We ran r²SCAN on MoNi₂Pt₆ in C2/m and found that its unscreened plasma energy of free electrons is 3.44 eV, its least unscreened plasma energy over polarisations is 3.19 eV, its plasmonic quality −ε1/ε2 at 633 nm is 0.59, its sunlight absorbed by an opaque piece is 27 %, its daylight through a 10 nm film is 12 % and its width of hyperbolic range is 0.00 eV. When ScCu₆In₆ in Immm is calculated with r²SCAN, the energy of formation is -0.2 eV per atom.